First-principles data

Ni8 P1 Sr2 in Amm2 by PBEsol+DMFT at 600 K with a fixed double counting, paramagnetic → paramagnet's gap by DMFT 0.0 eV, mass enhancement by DMFT 1.99, electronic heat capacity coefficient γ by DMFT, per formula unit 56.7 mJ/(mol K²), largest instantaneous local moment along one axis by DMFT 1.00 μB, paramagnet's largest lasting local moment along one axis by DMFT 0.33 μB
Co1 Mn3 Si4 in R3 by r²SCAN+DMFT at 600 K with a fixed double counting, paramagnetic → paramagnet's gap by DMFT 0.0 eV, largest instantaneous local moment along one axis by DMFT 1.86 μB, paramagnet's largest lasting local moment along one axis by DMFT 0.45 μB
La12 Ni6 Zn1 in Im-3 by PBEsol+DMFT at 600 K with a fixed double counting, paramagnetic → paramagnet's gap by DMFT 0.0 eV, mass enhancement by DMFT 1.00, electronic heat capacity coefficient γ by DMFT, per formula unit 48.4 mJ/(mol K²), largest instantaneous local moment along one axis by DMFT 1.00 μB, paramagnet's largest lasting local moment along one axis by DMFT 0.00 μB
Al1 Fe1 Hf1 in Amm2 by PBEsol+DMFT at 600 K with a fixed double counting, paramagnetic → paramagnet's gap by DMFT 0.0 eV, mass enhancement by DMFT 2.35, electronic heat capacity coefficient γ by DMFT, per formula unit 32.3 mJ/(mol K²), largest instantaneous local moment along one axis by DMFT 2.09 μB, lasting local moment by DMFT 1.18 μB
Ba2Mn2O5 in Imma, u: 10.0, double counting: following, bands: pbesol, kelvin: 600 by PBEsol+DMFT at 600 K with U = 10 eV, paramagnetic → paramagnet's gap by DMFT 0.0 eV, paramagnet's largest lasting local moment along one axis by DMFT 3.99 μB, largest instantaneous local moment along one axis by DMFT 4.12 μB
Co1 Fe2 Sn1 in F-43m by PBEsol+DMFT at 600 K with a fixed double counting, paramagnetic → paramagnet's gap by DMFT 0.0 eV, largest instantaneous local moment along one axis by DMFT 2.75 μB, lasting local moment by DMFT 2.55 μB
As2 Mn2 Ni1 V1 in Pmc2_1 by PBEsol+DMFT at 600 K with a fixed double counting, paramagnetic → paramagnet's gap by DMFT 0.0 eV, largest instantaneous local moment along one axis by DMFT 3.66 μB, lasting local moment by DMFT 3.50 μB
Ni2 Rh1 Y6 in Immm by PBEsol+DMFT at 600 K with a fixed double counting, paramagnetic → paramagnet's gap by DMFT 0.0 eV, mass enhancement by DMFT 1.04, electronic heat capacity coefficient γ by DMFT, per formula unit 20.2 mJ/(mol K²), largest instantaneous local moment along one axis by DMFT 1.21 μB, paramagnet's largest lasting local moment along one axis by DMFT 0.06 μB